Simulation summary

| Formula | System | Theory | Remark | Segregation energy from an interstitial site in bulk Rh (negative if bound) (most stable site) [eV] |
|---|---|---|---|---|
| fcc Rh Σ7 (321)[1̄11] symmetrical tilt boundary containing C | one solute per 0.81 nm² of boundary area | GGA-PBEsol | the same calculation in r2SCAN missed its lab check | -0.41 |